Calculated properties

Calculations on chalcopyrite BeSnAs₂ with r²SCAN yield a C11 of 113 GPa, a C12 of 47.5 GPa, a C13 of 44.6 GPa, a C33 of 113 GPa, a C44 of 56.9 GPa and a C66 of 59.7 GPa.
Calculations on Ag₃PO₄ (Pmn2₁) with r²SCAN yield a C44 of 5.1 GPa, a C55 of 6.1 GPa and a C66 of 2.5 GPa.